First-principles data

Compound, Method, n-SBH change [eV], Added volume ΔV from the dopant [Å^3]
"B-on-Si defect in atomic layer 3 (site 4, next to 4 Si atoms) of the Si/amorphous Co0.50Si0.50 junction, sample 3", "r2SCAN (VASP, relaxed)", 0.497, -11.9